RPBE//rev-vdW-DF2 gives the reaction Ir(C2H4)2Cp(g) + 125/12 O2(g) → Ir(s) + 9 CO2(g) + 11/3 H2(g) + 17/6 H2O(g) (remark: this method missed its lab check, putting depositions too far uphill) a ΔE$_{rxn}$ (electronic) of -42.70 eV, a Gibbs free energy of reaction at 200 °C and 1 bar partial pressure of each gas of -45.17 eV, a Gibbs free energy of reaction at 300 °C and 1 bar partial pressure of each gas of -45.61 eV and a Gibbs free energy of reaction at 400 °C and 1 bar partial pressure of each gas of -46.07 eV.
r2SCAN+rVV10 gives WCl5 adsorbed on a full inhibitor layer of bis(dimethylamino)dimethylsilane (bound by SiMe2(NMe2)2 + H* → SiC4H12N* + C2H7N; 1.8 per nm²), less one molecule per cell, on a-Al$_2$O$_3$ (7.2 OH/nm²) (1.11 nm² cell) (remark: not checked against measurements; includes a rearrangement of the surface; one patch of a glass that a learned potential made; the slab has a lower form) a non-dissociative adsorption energy (negative if bound) of -1.95 eV.
HISS predicts that V_O+NH near the interface of amorphous Al$_2$O$_3$ on amorphous InGaZn$_4$O$_7$ (0.2 Å into the amorphous Al2O3 from interface 1) (remark: one site in one model; a metastable level in HSE06; the glass itself may hold the carrier; the passivant doesn't stay bonded at the defect; the same calculation in HSE06 missed its lab check) has a thermodynamic transition level ε(-1/-2) relative to the valence band maximum of amorphous InGaZn$_4$O$_7$ of 2.66 eV.
rev-vdW-DF2 predicts that an ordered monolayer of the thiol C11H22S (R-SH → RS* + ½ H2, R = undec-10-enyl) on clean ruthenium (0001) surface (5.29 molecules per nm², 1 per cell) (remark: not checked against measurements) has a per-molecule reaction energy ΔE$_r$ (from the uncoated surface and gaseous reactant, ΔE$_r$ < 0 favorable) of -2.93 eV, a ΔE$_{rxn}$ per unit area (vs uncoated surface + gas, negative if exothermic) of -15.5 eV/nm² and a surface work function prior to functionalisation of 5.35 eV.
r2SCAN on HSE06 geometries predicts that interstitial H next to interstitial H in HfSiO4 (I41/amd) (charge -1, spin 1/2, about C2 symmetry, nucleus: Hf with 8 O at 2.11 to 2.31 Å, 3.1 Å from the atom with the most spin, mean of 2 alike) (remark: this charge is never the stable one) has an atomic spin population (Voronoi partitioning) of 0.002 electrons.
r2SCAN-D4//PBE0-D3(BJ) predicts that the gas-phase reaction ZnH(hmds) → Zn + SiMe3(NHSiMe3) (hmds: bis(trimethylsilyl)amido) (remark: not checked against measurements) has a ΔrH(298 K) of 50.1 kJ mol⁻¹.
detailed balance with unit sticking on RPBE//rev-vdW-DF2 predicts that TiCl$_3$ adsorbed on TiN(100) exposing both N and Ti atoms (remark: the same calculation in rev-vdW-DF2 missed its lab check on binding energies) has a base-10 logarithm of the desorption rate constant in s⁻¹ at 200 °C of -0.5, a base-10 logarithm of the desorption rate constant in s⁻¹ at 300 °C of 2.7 and a base-10 logarithm of the desorption rate constant in s⁻¹ at 400 °C of 4.9.
PBEsol (partly with r2SCAN force constants) + T-matrix and Boltzmann transport predicts that C replacing Ga in cubic GaAs (charge -1, no free-carrier scattering, 1e20 defects/cm³) (remark: the same calculation in r2SCAN missed its lab check on dopants that give free carriers; the defect's scattering is probably a little low; from a small supercell, whose images affect the defect strongly; the force constants are rough) has a LTC at 300 K with the defect modelled solely by changes in interatomic force constants of 24.6 W/(m·K).
r2SCAN+rVV10 gives the reaction O-Hf(NMe2)3* + O3 → O-Hf(NMe2)2(NMeCH2-OOOH)* (oxidant's insertion; following O-H* + Hf(NMe2)4 → O-Hf(NMe2)3* + HNMe2; the grafted Hf is bonded to two O of the surface) on hydroxylated monoclinic HfO$_2$($\bar{1}$11) surface with terminal and bridging OH densities of 2.3 and 2.3 nm⁻², respectively (1.31 nm² cell) (remark: not checked against measurements) an energy change on going from the separated reactants to the product of -2.53 eV.
DD-PBE0 on HSE06 geometries gives As on Si's site next to B on Si's site in alpha-quartz SiO2 (P3221) (charge -1, spin 1/2, about C1 symmetry, nucleus: As with 4 O at 1.75 to 1.89 Å, part of the defect and with the most spin) (remark: this charge is never the stable one; the isotropic part lacks core polarization) an A$_{iso}$(⁷⁵As) of 3802 MHz and an axial component T of the As-75 hyperfine tensor (A∥ = a$_{iso}$ + 2T) of 93.7 MHz.
ωB97M-V/C-PCM//B3LYP-D4 gives the aqueous oxidation of the Si-H bond of Si(OSiH3)(SiH3)(OH)-H (a cluster model of silicon with oxygen) by HO2⁻ (3 further explicit waters, etchant at 1 mol/L, multistep oxidation) (remark: this method missed its lab check; the change with temperature is unreliable; probably too high, as this functional overestimates saddles with a long O-O bond) a log10 of the pseudo-first-order Eyring rate constant per bond in s⁻¹ at 80 °C and 1 mol/L etchant of 4.0.
LAK on r2SCAN geometries gives an O atom (bonded to 4 In at 2.12 to 2.33 Å) in amorphous In-Zn mixed oxide with a molar In-to-Zn ratio of 1:1 (defect-free, quenched sample 3) (remark: such values missed their lab check; a learned potential made the glass) an electric quadrupole coupling constant C_Q of the O-17 nucleus of 2.31 MHz.
HSE06 ΔSCF on r2SCAN geometries gives a complex of a substitutional Se atom and a substitutional Ge atom in c-Si (charge +2, atom: Si with 3 Si at 2.35 to 2.36 Å and 1 Se at 2.49 Å, 2.5 Å from the defect) (remark: such values missed their lab check; one k-point can split like atoms by about 0.3 eV; the frozen core may make Si's shifts 10 to 20% too large) a Si 2p core-level shift relative to the perfect crystal of 1.52 eV.
LAK with a full core hole on r2SCAN geometries predicts that an O atom (neighbours Ga at 1.86 Å (which has 4 O), Zn at 1.96 Å (4 O), In at 2.15 Å (6 O); 2.49 Å from the defect) at an O vacancy (charge +2; the missing O was bonded to 1 Ga and 3 Zn; nearest metals Zn at 2.1 Å, Ga at 2.3 Å, Zn at 2.5 Å, Zn at 2.6 Å and Zn at 3.1 Å) in amorphous oxide with a metal composition of In:Ga:Zn = 1:3:6 (1 eV broadening, energy scale calibrated to ZnO's measured peak) (remark: such values missed their lab check; a learned potential made the glass; includes a lasting rearrangement of the glass) has an oxygen K-edge photoabsorption onset (defined by σ reaching 0.25 Mb) of 531.67 eV, a spectral centroid E$_c$ of the oxygen K-edge absorption in the range 528 to 548 eV of 538.51 eV, an energy position of peak 1 of 2 in the O K-edge X-ray absorption near-edge structure of 535.8 eV and an energy position of oxygen K-edge XANES peak 2 of 2 of 545.7 eV.
scalar-relativistic r2SCAN gives an isolated neutral Cl–Sc atom pair (lowest electronic state found) an energy of the highest occupied orbital at an internuclear distance of 0.15 Å of -7.17 eV, an energy of the highest occupied orbital at an internuclear distance of 0.2 Å of -5.56 eV, an energy of the highest occupied orbital at an internuclear distance of 0.25 Å of -4.54 eV, an energy of the highest occupied orbital at an internuclear distance of 0.3 Å of -3.64 eV, an energy of the highest occupied orbital at an internuclear distance of 0.35 Å of -2.13 eV and an energy of the highest occupied orbital at an internuclear distance of 0.4 Å of -2.49 eV.
ωB97M-V without VV10//ωB97X-D3(BJ) gives gaseous SiCl2(NMe2)2 (name: dichlorobis(dimethylamino)silane) (remark: not checked against measurements) a mean electronic polarisability at zero frequency of 17.5 Å3.
RPBE//PBE0-D3(BJ) predicts that the gas-phase reaction NbH3Cp2 → NbHCp2 + H2 (remark: not checked against measurements) has a heat of reaction, ΔH, at 298 K of 66.5 kJ mol⁻¹.
PBEsol ΔSCF on r2SCAN+rVV10 geometries gives a C atom (in C5O5W; bonded to O and W; one of 3 alike) of reacted W(CO)6 (split into C5O5W (on Cu) and CO (on Cu)) on bare Cu(111) surface (coverage 1.14 per nm²) (remark: its lab check passed, but had no case like this; other products may be lower) a C 1s core-electron binding energy (CEBE) from E$_F$ on a scale anchored to one measured line of 286.05 eV.
r2SCAN gives Al replacing In in bixbyite In$_2$O$_3$ (Ia$\bar{3}$, #206) (in its lowest form at each charge) (remark: the supercell may bias an open shell's anisotropy; not checked against measurements) a lower bound over defect orientations of the formation energy change per unit tensile biaxial strain in the (001) plane, charge +1, Fermi level at VBM of 96 meV/%, a max. slope of formation energy vs. (001) biaxial tensile strain across orientational variants of the defect, q = +1, E$_F$ = VBM of 127 meV/%, a strain derivative of the defect formation energy for uniaxial stress along [110] (tensile strain positive), charge state +1, E$_F$ at the VBM, minimum over defect orientations of 17 meV/% and a formation energy change per unit tensile strain under [110] uniaxial stress, highest value over orientations, q = +1, E$_F$ at the valence band maximum of 69 meV/%.
HSE06 on r2SCAN geometries gives an O atom (bonded to 2 In and 1 Ga at 1.92 to 2.17 Å) in amorphous oxide with a metal composition of In:Ga:Zn = 2:2:1 (defect-free, quenched sample 6) (remark: such values missed their lab check; a learned potential made the glass) an electric quadrupole coupling constant C_Q of the O-17 nucleus of 5.04 MHz.
binary-encounter-Bethe (BEB) theory on Hartree-Fock orbitals with an ωB97M-V threshold predicts that gaseous PdOF (name: fluorooxopalladium) (remark: not checked against measurements; Hartree-Fock's electronic state may differ from DFT's) has an electron-impact ionization rate constant (Maxwellian EEDF, T$_e$ = 2 eV) of 5.3e-17 m³/s, an electron-impact ionization rate constant (Maxwellian EEDF, T$_e$ = 3 eV) of 6.2e-16 m³/s, an electron-impact ionization rate constant (Maxwellian EEDF, T$_e$ = 5 eV) of 5.4e-15 m³/s and an electron-impact ionization rate constant (Maxwellian EEDF, T$_e$ = 10 eV) of 3.5e-14 m³/s.
LAK on r2SCAN geometries predicts that a Ga atom (bonded to 6 O; 3.52 Å from the defect) at interstitial H (charge +1; as a hydroxyl; nearest metals Ga at 2.3 Å, Ga at 2.4 Å, Ga at 2.4 Å, Ga at 2.8 Å and Ga at 3.0 Å) in non-crystalline Ga$_2$O$_3$ (remark: such values missed their lab check; a learned potential made the glass) has a ⁷¹Ga quadrupolar coupling constant C_Q of -13.1 MHz.
HSE06 gives In on Li's site in ferroelectric LiNbO3 (R3c) (remark: the host's gap is unsure) a (+/2+) defect level above the top of the valence band of 4.53 eV and a (+/2+) defect level below the bottom of the conduction band of 0.70 eV.
LAK on r2SCAN geometries predicts that an O atom (bonded to 2 In and 2 Zn; 2.69 Å from the defect) at interstitial H (charge +1; as a hydroxyl; nearest metals Ga at 2.4 Å, Zn at 2.5 Å, Zn at 2.6 Å, Zn at 2.8 Å and Ga at 2.9 Å) in amorphous In-Ga-Zn oxide (In:Ga:Zn = 1:1:2) (remark: such values missed their lab check; a learned potential made the glass) has an electric quadrupole coupling constant C_Q of the O-17 nucleus of -1.73 MHz.